First-principles data

monoclinic Al₅PNAsSb₂ in Cm was studied in SevenNet-0 (machine-learned potential) (remark: doubtful: the cell and its end members may not have kept one structure), where its E_mix (ref. Al₅P₂AsSb₂ and Al₅N₂AsSb₂, both Imm2) equals 32.10 meV/atom.